ωB97X-D3(BJ) run on gaseous MoPhF5⁺, doublet, rearranged, cation of: pentafluoro(phenyl)molybdenum finished: ZPVE = 2.829 eV
ωB97X-D3(BJ) run on gaseous ZrCl3(NMe2)⁻, doublet, anion of: trichloro(dimethylamido)zirconium finished: ZPVE = 2.291 eV
ωB97X-D3(BJ) run on gaseous IrH3, name: iridium trihydride finished: ZPVE = 0.596 eV
ωB97X-D3(BJ) run on gaseous InBr2I⁺, doublet, cation of: dibromoiodoindium finished: ZPVE = 0.059 eV
ωB97X-D3(BJ) run on gaseous MoF2Cl3, name: trichlorodifluoromolybdenum finished: ZPVE = 0.246 eV, lowest normal-mode frequency (harmonic) = 86 cm-1, highest ν_harm = 741 cm-1
ωB97X-D3(BJ) run on gaseous Te(SiMe3), name: (trimethylsilyl)tellurium finished: ZPVE = 3.050 eV
ωB97X-D3(BJ) run on gaseous GaHF⁻, singlet, anion of: fluorohydridogallium finished: ZPVE = 0.149 eV
ωB97X-D3(BJ) run on gaseous GeCl2(NH3)⁻, doublet, in loosely held pieces, anion of: amminedichlorogermanium finished: ZPVE = 1.032 eV, lowest normal-mode frequency (harmonic) = 33 cm-1, highest ν_harm = 3586 cm-1
ωB97X-D3(BJ) run on gaseous GeF4(OH2)⁻, doublet, in loosely held pieces, anion of: aquatetrafluorogermanium finished: ZPVE = 0.882 eV, lowest normal-mode frequency (harmonic) = 20 cm-1, highest ν_harm = 3841 cm-1
ωB97X-D3(BJ) run on gaseous Lu(OH)3⁻, doublet, anion of: trihydroxolutetium finished: ZPVE = 0.944 eV, lowest normal-mode frequency (harmonic) = 104 cm-1, highest ν_harm = 4000 cm-1
ωB97X-D3(BJ) run on gaseous B(CF3), name: (trifluoromethyl)boron finished: ZPVE = 0.398 eV, lowest normal-mode frequency (harmonic) = 231 cm-1, highest ν_harm = 1309 cm-1
ωB97X-D3(BJ) run on gaseous WF3⁻, triplet, anion of: tungsten trifluoride finished: ZPVE = 0.138 eV
ωB97X-D3(BJ) run on gaseous Ni(CO)4, name: tetracarbonylnickel finished: ZPVE = 0.867 eV
ωB97X-D3(BJ) run on gaseous (SiF3)2O⁺, doublet, cation of: hexafluorodisiloxane finished: ZPVE = 0.641 eV
ωB97X-D3(BJ) run on gaseous SrI2⁻, doublet, anion of: strontium diiodide finished: ZPVE = 0.022 eV
ωB97X-D3(BJ) run on gaseous V(NMe2)2, name: bis(dimethylamido)vanadium finished: ZPVE = 4.426 eV